DFT results

According to r2SCAN, Mg2Rh5B2Sb (P4/mbm) has a real part of the dielectric function at 633 nm of 4.7 and an imaginary part of the dielectric constant at a wavelength of 633 nm of 19.
At the r2SCAN level, Y3N2S (P-3m1) shows a real part of the dielectric function at 633 nm of -0.38 and an imaginary part of the dielectric constant at a wavelength of 633 nm of 2.1.
At the r2SCAN level, Al$_{2}$Ta$_{3}$ (No. 213) shows a real part of the dielectric function at 633 nm of 4.5 and an imaginary part of the dielectric constant at a wavelength of 633 nm of 30.
At the r2SCAN level, Ga$_{3}$Rh$_{2}$MnTi$_{3}$ (No. 189) shows a real part of the dielectric function at 633 nm of 22 and an imaginary part of the dielectric constant at a wavelength of 633 nm of 27.
At the r2SCAN level, PtNiLa$_{2}$N (No. 123) shows a real part of the dielectric function at 633 nm of 0.64 and an imaginary part of the dielectric constant at a wavelength of 633 nm of 16.
At the r2SCAN+rVV10 level, La$_{3}$Sb$_{2}$Se (No. 164) shows a real part of the dielectric function at 633 nm of 9.8 and an imaginary part of the dielectric constant at a wavelength of 633 nm of 7.5.
At the r2SCAN level, CaYCo2Si4 (Amm2) shows a real part of the dielectric function at 633 nm of -0.30 and an imaginary part of the dielectric constant at a wavelength of 633 nm of 11.
According to r2SCAN, In$_{3}$IrRhZr$_{3}$ (No. 174) has a real part of the dielectric function at 633 nm of 0.77 and an imaginary part of the dielectric constant at a wavelength of 633 nm of 26.
At the r2SCAN level, Cu$_{4}$MgCa$_{2}$Si$_{3}$ (No. 115) shows a real part of the dielectric function at 633 nm of -6.5 and an imaginary part of the dielectric constant at a wavelength of 633 nm of 9.7.
At the r2SCAN level, Al$_{2}$NbSc (No. 123) shows a real part of the dielectric function at 633 nm of -1.2 and an imaginary part of the dielectric constant at a wavelength of 633 nm of 17.
At the r2SCAN level, Ir$_{3}$Ta$_{2}$B$_{5}$ (No. 44) shows a real part of the dielectric function at 633 nm of 8.4 and an imaginary part of the dielectric constant at a wavelength of 633 nm of 25.
At the r2SCAN level, Cu$_{2}$Mg$_{9}$Y (No. 141) shows a real part of the dielectric function at 633 nm of -15 and an imaginary part of the dielectric constant at a wavelength of 633 nm of 18.
At the r2SCAN level, Cu$_{2}$ScKP$_{2}$ (No. 164) shows a real part of the dielectric function at 633 nm of 15 and an imaginary part of the dielectric constant at a wavelength of 633 nm of 18.
According to r2SCAN, Cu$_{3}$Pt$_{2}$Sr (No. 191) has a real part of the dielectric function at 633 nm of -4.9 and an imaginary part of the dielectric constant at a wavelength of 633 nm of 14.
According to r2SCAN, GaPdMgSr (No. 160) has a real part of the dielectric function at 633 nm of -7.3 and an imaginary part of the dielectric constant at a wavelength of 633 nm of 10.
At the r2SCAN level, Ni$_{2}$MgY$_{2}$ (No. 65) shows a real part of the dielectric function at 633 nm of -5.1 and an imaginary part of the dielectric constant at a wavelength of 633 nm of 16.